Computed values

We ran DFT-PBEsol on the Sr-Cd-Bi compound Sr2CdBi2 (Cmc21) (in the unit cell of Sr2CdSb2) and found that its lowest optical phonon at the zone centre (negative if imaginary) is 36.89 cm⁻¹.

When tungsten hafnium sulfide (WHf3S8) (P-6m2) is calculated with HSE06+D3(BJ), the formation energy is -1.4 eV per atom.